Simulation summary

Calculations on B2 CaHg with revPBE yield a mean density of states in a window of roughly ±0.2 eV centred on E_F of 0.557 states/eV per atom, a mean Fermi speed of 7.843 10⁵ m/s, a ħω_p (directional average) of 6.459 eV and a bulk resistivity × MFP, directional mean of 10.68 10⁻¹⁶ Ω m².

Calculations on CoNiSi4 (P4/mmm) with r2SCAN yield a mean density of states in a window of roughly ±0.2 eV centred on E_F of 0.179 states/eV per atom.

With PBE, we obtain for PtSTe (Cm) a mean density of states in a window of roughly ±0.2 eV centred on E_F of 0.541 states/eV per atom.

Calculations on ScTi2V (Pmm2) (with the lattice vectors of ScHf2V) with PBEsol yield a mean density of states in a window of roughly ±0.2 eV centred on E_F of 1.423 states/eV per atom, a mean Fermi speed of 1.692 10⁵ m/s, a spin polarization P close to the Fermi level of 13.38 % and a largest on-site spin moment of 1.492 μB.